According to HISS, TaNb9(101) surface in P4/mmm (slab thickness = 9.6 Å) (remark: doubtful: it includes the strain energy of another functional's geometry) has a surface energy of 2.54 J/m².

According to DFT (PBEsol), CaMg5Ga2 in Immm (remark: without LO-TO splitting) has a highest zone-center phonon of 279 cm⁻¹.

At the SevenNet-l3i5 (machine-learned potential) level, InGa3P3As(11-20) surface in R3m (slab thickness = 5.9 Å) shows a surface energy of 0.57 J/m².

According to DFT (r2SCAN), a neutral Ga vacancy (next to 2 As, 1 P and 1 Sb) in Ga4PAs2Sb in Amm2 (32-atom cell) has a mean outward shift of the defect site's first shell of neighbours of -0.239 Å and a largest shift of a host atom of 0.698 Å.

At the PET-OMAD-S (machine-learned potential) level, a neutral S-on-W antisite in TaWS2Se2 in P3m1 (24-atom cell, from the pure elements) (remark: doubtful: it includes the strain energy of another functional's geometry) shows a formation energy of 5.07 eV.

According to SevenNet-0 (machine-learned potential), CaAu2GaAl in I-4m2 has a lowest optical phonon at the zone centre (negative if imaginary) of 11.95 cm⁻¹.

At the vdW-DF3-opt1 level, CdZn2O3 in I-4m2 (remark: doubtful: the gap is so narrow that the bands may be crossed or inverted) shows a computed smallest direct gap of 0.095 eV.

According to mBEEF, a neutral Sb-on-Ti antisite (13-fold site) in Ti6VSb2 in P-62m (27-atom cell) has a density of states within about 0.4 eV of the Fermi level of 0.980 states/eV per atom.

According to DFT (PBEsol), EuIn4 in C2/m has a spin polarisation near the Fermi level of 35.30 % and a largest spin moment on one atom of 6.885 μB.

According to DFT (PBEsol), TiAgZnIn(110) surface in P4mm (slab thickness = 8.4 Å) has a density of states within about 0.2 eV of the Fermi level of 0.724 states/eV per atom.

At the MACE-MPA-0 (machine-learned potential) level, the point defect Ar_i^0 in CaGe2P2 in R-3m (35-atom supercell, referenced to the pure elements) (remark: doubtful: it includes the strain energy of another functional's geometry) shows a formation energy of 3.30 eV.

At the DFT (PBEsol) level, a neutral Nb vacancy in Hf2NbAl in P4/mmm (32-atom cell, from the pure elements) shows a formation energy of 1.18 eV.